Calculated properties

The Zn-Zn pair (Zn_Al–Zn_Al) in 2H-AlN (charge -1, spin 1/2, about Cs symmetry, nucleus: N with 4 Al at 1.88 to 1.90 Å, 2.95 Å from the atom with the most spin, mean of 2 alike) was studied in DD-PBE0 on HSE06 geometries, where its ¹⁴N isotropic hyperfine coupling constant equals 0.87 MHz, its ¹⁴N dipolar HFCC A_dip (A∥ = A_iso + 2A_dip) equals 1.13 MHz, its CQ(¹⁴N) equals 0.11 MHz and its spin-up minus spin-down electron count in the atom's Voronoi cell equals 0.018 electrons.